Computed values

rev-vdW-DF2 gives Ge4 S1 Se1 Te2 (space group Pm, monoclinic) a mean spacing of the layers of 11.47 Å.
r²SCAN+rVV10 predicts that a (11-20)-oriented surface of O3-type sodium thiochromite (3.5 Å film) (remark: doubtful) has a work function of 4.1 eV.
MACE-MPA-0 (machine-learned potential) gives Ga1 In1 N1 Sb1 (space group R3m, rhombohedral) a formation energy of 0.1 eV/atom.
LDA predicts that wurtzite MgSe (space group P63mc) has a shear modulus (Hill average) of 14.52 GPa, a Young's modulus (Hill average) of 39.71 GPa, an elastic constant C11 of 71.63 GPa, an elastic constant C12 of 43.08 GPa, an elastic constant C13 of 37.94 GPa and an elastic constant C33 of 67.62 GPa.
LDA gives Hg2 K1 (space group Imma, orthorhombic) (remark: doubtful: it includes the strain energy of another functional's geometry) a formation energy of -0.3 eV/atom. Experiment gives it a formation enthalpy of -20 kcal/mol (298 K).
PBE+D3(BJ) gives In4S3Te3 (space group Cm) a volume of 27 Å³/atom.
r2SCAN gives a 2D sheet of In4 S1 Se2 Te1 a formation energy of -0.6 eV/atom.
LDA predicts that O substituting for N (site 3 of 4) in GeSi2N4 (space group P21/m) (1 in 16) (remark: doubtful: it includes the strain energy of another functional's geometry) has a substitution energy of -0.3 eV.